Simulation summary

ThRu₂Ge₂ [I4/mmm] | DFT-r2SCAN | volume-specific absorption cross-section σ_abs/V of a small sphere in H₂O (400–700 nm) 12 μm²/μm³ | volume-specific absorption cross-section σ_abs/V of a small sphere in H₂O (700–1350 nm) 6.9 μm²/μm³
Ca₂N [R3̄m] | r2SCAN+rVV10 | volume-specific absorption cross-section σ_abs/V of a small sphere in H₂O (400–700 nm) 9.4 μm²/μm³ | volume-specific absorption cross-section σ_abs/V of a small sphere in H₂O (700–1350 nm) 18 μm²/μm³
La2Pt3Al4Si2 [Cmmm] | DFT-r2SCAN | volume-specific absorption cross-section σ_abs/V of a small sphere in H₂O (400–700 nm) 22 μm²/μm³ | volume-specific absorption cross-section σ_abs/V of a small sphere in H₂O (700–1350 nm) 6.6 μm²/μm³
Sr2Au2Ga3 [C2/m] | DFT-r2SCAN | volume-specific absorption cross-section σ_abs/V of a small sphere in H₂O (400–700 nm) 24 μm²/μm³ | volume-specific absorption cross-section σ_abs/V of a small sphere in H₂O (700–1350 nm) 5.2 μm²/μm³
MgZn₂Ga₇ [Cmmm] | DFT-r2SCAN | volume-specific absorption cross-section σ_abs/V of a small sphere in H₂O (400–700 nm) 5.7 μm²/μm³ | volume-specific absorption cross-section σ_abs/V of a small sphere in H₂O (700–1350 nm) 2.0 μm²/μm³
MnRhCuZn [I4̄m2] | DFT-r2SCAN | volume-specific absorption cross-section σ_abs/V of a small sphere in H₂O (400–700 nm) 12 μm²/μm³ | volume-specific absorption cross-section σ_abs/V of a small sphere in H₂O (700–1350 nm) 3.1 μm²/μm³
Mn₂Pt₈P [P4/mmm] | DFT-r2SCAN | volume-specific absorption cross-section σ_abs/V of a small sphere in H₂O (400–700 nm) 12 μm²/μm³ | volume-specific absorption cross-section σ_abs/V of a small sphere in H₂O (700–1350 nm) 4.2 μm²/μm³
PtGa5 [I4/mcm] | DFT-r2SCAN | volume-specific absorption cross-section σ_abs/V of a small sphere in H₂O (400–700 nm) 7.0 μm²/μm³ | volume-specific absorption cross-section σ_abs/V of a small sphere in H₂O (700–1350 nm) 2.3 μm²/μm³